Calculated properties

According to r2SCAN+rVV10 + transition-state theory with a kT/h prefactor, a regular Ge-Ge bond near the interface of GeO2 on Ge(001) (1.1 Å into the Ge from interface 1, total charge 0, reaction: Ge-Ge + HF → Ge-F + H-Ge) (remark: one path at one site in one model; more than one step, with one saddle converged; not checked against measurements) has a log10 of the zero-point-corrected forward rate per second (at 125 °C) of -16.4, a log10 of the zero-point-corrected forward rate per second (at 400 °C) of -4.2, a log10 of the zero-point-corrected reverse rate per second (at 125 °C) of -1.5 and a log10 of the zero-point-corrected reverse rate per second (at 400 °C) of 4.6.
According to HISS + transition-state theory with a kT/h prefactor, oxygen vacancy (V_O) close to the interface between amorphous Al₂O₃ and amorphous InGaZnO₄ (0.4 Å into the amorphous Al2O3 from interface 2, total charge +2, reaction: H in the O vacancy + H on a nearby anion → the vacancy + H2) (remark: one path at one site in one model; not checked against measurements) has a log10 of the zero-point-corrected forward rate per second (at 125 °C) of -6.5 and a log10 of the zero-point-corrected forward rate per second (at 400 °C) of 1.7.
At the LC-ωPBE + transition-state theory with a kT/h prefactor level, a Si dangling bond (backed by three C) near the interface of SiO2 on 4H-SiC(11-20) (0.8 Å into the 4H-SiC from interface 1, total charge 0, reaction: Si• + H2 → Si-H + H) (remark: one path at one site in one model; the same calculation in HSE06 missed its lab check) shows a log10 of the zero-point-corrected forward rate per second (at 125 °C) of 5.9 and a log10 of the zero-point-corrected forward rate per second (at 400 °C) of 9.0.
At the r2SCAN + transition-state theory with a kT/h prefactor level, an O vacancy near the interface of monoclinic HfO2(001) on amorphous SiO2 (2.2 Å into the amorphous SiO2 from interface 1, total charge 0, reaction: Si-Si + H2O → Si-OH + H-Si) (remark: one path at one site in one model; a route with other bond changes is lower; an end point may not be fully relaxed; may include a change elsewhere in the stack; not checked against measurements) shows a log10 of the zero-point-corrected forward rate per second (at 125 °C) of -4.6, a log10 of the zero-point-corrected forward rate per second (at 400 °C) of 2.8, a log10 of the zero-point-corrected reverse rate per second (at 125 °C) of -19.3 and a log10 of the zero-point-corrected reverse rate per second (at 400 °C) of -5.9.
According to r2SCAN + transition-state theory with a kT/h prefactor, oxygen vacancy (V_O) close to the interface between amorphous Al₂O₃ and amorphous InGa₃Zn₂O₈ (5.2 Å into the amorphous Al2O3 from interface 1, total charge +1, reaction: H in the O vacancy → the vacancy + H on a nearby anion) (remark: one path at one site in one model; not checked against measurements) has a log10 of the zero-point-corrected forward rate per second (at 125 °C) of -17.9 and a log10 of the zero-point-corrected forward rate per second (at 400 °C) of -5.1.
At the HISS + transition-state theory with a kT/h prefactor level, a Si dangling bond (backed by three O) near the interface of SiO2 on Si(001) (3.1 Å into the amorphous SiO2 from interface 1, total charge +1, reaction: Si-H + H on an anion → bare Si + H2) (remark: one path at one site in one model; the H2 is bound to the site; the same calculation in HSE06 missed its lab check) shows a log10 of the zero-point-corrected forward rate per second (at 125 °C) of -1.0, a log10 of the zero-point-corrected forward rate per second (at 400 °C) of 4.9, a log10 of the zero-point-corrected reverse rate per second (at 125 °C) of 9.5 and a log10 of the zero-point-corrected reverse rate per second (at 400 °C) of 11.1.
At the HISS + transition-state theory with a kT/h prefactor level, oxygen vacancy (V_O) close to the interface between amorphous Al₂O₃ and amorphous In₃GaZn₂O₈ (0.4 Å into the amorphous In3GaZn2O8 from interface 1, total charge +1, reaction: H in the O vacancy → the vacancy + H on a nearby anion) (remark: one path at one site in one model; not checked against measurements) shows a log10 of the zero-point-corrected forward rate per second (at 125 °C) of -10.3, a log10 of the zero-point-corrected forward rate per second (at 400 °C) of -0.6, a log10 of the zero-point-corrected reverse rate per second (at 125 °C) of -7.4 and a log10 of the zero-point-corrected reverse rate per second (at 400 °C) of 1.1.
According to r2SCAN + transition-state theory with a kT/h prefactor, defect-free O site near the all-amorphous interface of SiO₂ on InGaZnO₄ (1.3 Å into the amorphous InGaZnO4 from interface 1, total charge +1, reaction: O-H → H on another O, sought towards the channel's middle) (remark: one path at one site in one model; may include a change elsewhere in the stack; not checked against measurements) has a log10 of the zero-point-corrected forward rate per second (at 125 °C) of 3.7, a log10 of the zero-point-corrected forward rate per second (at 400 °C) of 7.7, a log10 of the zero-point-corrected reverse rate per second (at 125 °C) of 7.9 and a log10 of the zero-point-corrected reverse rate per second (at 400 °C) of 10.2.
According to LC-ωPBE + transition-state theory with a kT/h prefactor, a Ge-centred dangling bond with Si₂Ge back-bonds near the SiO₂/Si₀.₅Ge₀.₅(001) interface with Si₀.₅Ge₀.₅ at its own relaxed lattice constant (0.9 Å into the Si0.5Ge0.5 from interface 1, total charge 0, reaction: Ge• + H2O → Ge-OH + H) (remark: one path at one site in one model; the released atom ends up bonded, not free; not checked against measurements) has a log10 of the zero-point-corrected forward rate per second (at 125 °C) of -0.1 and a log10 of the zero-point-corrected forward rate per second (at 400 °C) of 5.4.
According to HSE06 + transition-state theory with a kT/h prefactor, regular Zn-O bond near the a-HfO₂/a-InGaZn₄O₇ interface (1.9 Å into the amorphous InGaZn4O7 from interface 2, total charge 0, reaction: Zn-O + H2 → Zn-H + H-O) (remark: one path at one site in one model; may include a change elsewhere in the stack; not checked against measurements) has a log10 of the zero-point-corrected forward rate per second (at 125 °C) of 4.3 and a log10 of the zero-point-corrected forward rate per second (at 400 °C) of 8.0.
At the r2SCAN+rVV10 + transition-state theory with a kT/h prefactor level, a regular B-N bond near the interface of h-BN on monolayer WSe2 (1.9 Å into the h-BN from interface 1, total charge 0, reaction: among the atoms of B-N + H2, a step that breaks H-H and forms B-H and N-H) (remark: one path at one site in one model; a more direct path may be much lower; may include a change elsewhere in the stack; not checked against measurements) shows a log10 of the zero-point-corrected forward rate per second (at 125 °C) of -10.4, a log10 of the zero-point-corrected forward rate per second (at 400 °C) of -0.7, a log10 of the zero-point-corrected reverse rate per second (at 125 °C) of 8.7 and a log10 of the zero-point-corrected reverse rate per second (at 400 °C) of 10.6.
At the HISS + transition-state theory with a kT/h prefactor level, an O vacancy near the interface of amorphous HfO2 on amorphous InGaZnO4 (1.5 Å into the amorphous HfO2 from interface 2, total charge 0, reaction: the O vacancy + H2 → 2 H on its cations) (remark: one path at one site in one model; the reactants have a lower arrangement; not checked against measurements) shows a log10 of the zero-point-corrected forward rate per second (at 125 °C) of 7.0 and a log10 of the zero-point-corrected forward rate per second (at 400 °C) of 9.7.